Simulation summary

monolayer NbOI2 in the NbOI2-type structure (after relaxation of an initially polar structure) was studied in r2SCAN (remark: not checked against measurements), where its lattice constant along the metal-oxygen chain axis equals 3.916 Å, its lattice constant along the halogen-bridged axis equals 7.550 Å, its thickness between the outermost atomic planes equals 4.59 Å, its metal dimerization (long minus short metal-metal distance across the halogen bridges) equals 1.279 Å, its in-plane 2D polarization equals 135 pC/m and its metal-ion effective charge averaged over its polar off-centering equals 9.4 e.
an NbOI2-type monolayer of NbOBr2 (at +4% biaxial strain, relaxed from a polar start) was studied in r2SCAN (remark: not checked against measurements), where its lattice constant along the metal-oxygen chain axis equals 4.041 Å, its lattice constant along the halogen-bridged axis equals 7.314 Å, its thickness between the outermost atomic planes equals 4.12 Å, its metal dimerization (long minus short metal-metal distance across the halogen bridges) equals 1.083 Å, its in-plane 2D polarization equals 223 pC/m and its metal-ion effective charge averaged over its polar off-centering equals 8.3 e.